Task: estimate the r2SCAN+rVV10 result for one triplet O2 molecule in SiO2 in the amorphous state (at one cell's bottleneck, in a ring of 8 Si and 8 O atoms, centred 2.06 Å from the nearest atom of the undisturbed glass, closest contact O to O 2.56 Å) (remark: a learned potential made the glass; the search can miss sites where the gas takes an electron or reacts).
Answer: length of the hop over the barrier 5.0 Å, largest net move of an atom of the glass in the hop over the barrier 0.3 Å, barrier of that single hop from its shallower side (at coarser settings) 0.61 eV and barrier of that single hop from its deeper side (at coarser settings) 0.93 eV

Task: estimate the scalar-relativistic r2SCAN result for an isolated neutral Zr–Cs atom pair (lowest electronic state found).
Answer: highest occupied orbital energy (2.4 Å apart) -2.81 eV, highest occupied orbital energy (2.6 Å apart) -2.21 eV, highest occupied orbital energy (2.8 Å apart) -2.16 eV and highest occupied orbital energy (3 Å apart) -2.71 eV

Task: estimate the transition-state theory on rev-vdW-DF2//r2SCAN+rVV10 result for the etch step HF(g) → F (on 3 Co) + H (on 3 Co) (HF breaking its H-F bond) on clean (0001) surface of cobalt (0.84 nm² cell) (remark: not checked against measurements).
Answer: log10 of the rate of crossing the barrier in s⁻¹ (from the gas at 1 Torr, per free site, 25 °C) 0.2, log10 of the rate of crossing the barrier in s⁻¹ (from the gas at 1 Torr, per free site, 250 °C) 1.6, log10 of the rate of crossing the barrier in s⁻¹ (from the gas at 1 Torr, per free site, 600 °C) 2.6 and log10 of the rate constant of crossing the barrier in s⁻¹ (from the adsorbed state, 25 °C) 6.6

Q: What does DFT-r2SCAN give for Mo at the Σ7 (0001) twist grain boundary in hcp Ru (one solute atom per 1.33 nm²) (remark: not checked against measurements)?
A: The free-surface segregation energy from a substitutional site in bulk Ru (negative if bound) (solute left where the cleavage finds it) is -0.10 eV.

Q: What does DFT-r2SCAN give for F on O's site in amorphous In-Ga-Zn oxide (In:Ga:Zn = 2:2:1) (charge -1, as a fluoride ion, with two electrons trapped near it, with F bonded to Ga at 1.85 Å, Ga at 2.16 Å) (remark: a learned potential made the glass; in a larger cell the conduction band may take its electrons)?
A: The highest harmonic wavenumber of the defect's atoms, with the host held is 472 cm-1 and the Bader charge of that F is -0.77 e.

Q: What does DFT-PBEsol give for AlN:As (wurtzite, 8.33% of anion sites substituted) (stress-free, Al48N44As4 cell, single domain) (remark: not checked against measurements)?
A: The piezoelectric constant e33 is 1.44 C/m², the piezoelectric constant e31 is -0.48 C/m², the piezoelectric constant e15 is -0.32 C/m² and the piezoelectric constant e31,f of a clamped film is -0.87 C/m².

Task: estimate the r2SCAN-D4//ωB97X-D3(BJ) result for the gas-phase dissociative ionization e⁻ + SnCl2(OMe) → SnCl2 + OCH3⁺ (rearranged) + 2 e⁻ (remark: not checked against measurements).
Answer: thermochemical threshold energy at 0 K 8.76 eV

Q: What does a collision-limit estimate on ωB97M(2)//PBE0-D3(BJ) give for the gas-phase reaction BiMe2(OEt) → BiMe2 + OEt (remark: not checked against measurements)?
A: The log10 of an upper bound on the high-pressure rate constant in s⁻¹ (200 °C) is -9.0, the log10 of an upper bound on the high-pressure rate constant in s⁻¹ (300 °C) is -4.0 and the log10 of an upper bound on the high-pressure rate constant in s⁻¹ (400 °C) is -0.6.